{"compound": "clean Ge(100)-p(2×2) buckled-dimer surface after addition of 4.7 F atoms per nm²", "system": "recoil ejection of GeF from the surface, kick along the outward normal to the group GeF as a whole, which has 3 Ge-Ge bonds to the surface and whose Ge lies 1.64 Å below the highest atom, 1.28 nm² cell at 0 K, one trajectory after a recoil of 6.046 eV", "method": "r²SCAN molecular dynamics", "max. GeF restoring force [eV/Å]": 3.34, "outward normal displacement Δz of GeF at the force maximum [Å]": 0.97, "polar angle of the GeF flight direction upon escape from the surface [°]": 32, "in-plane COM kinetic energy of the outgoing GeF as it escapes the surface [eV]": 0.21, "kinetic energy of the GeF group about its centre of mass as it comes free [eV]": 0.05, "Ek(slab) when the GeF gets clear of the surface [eV]": 0.63}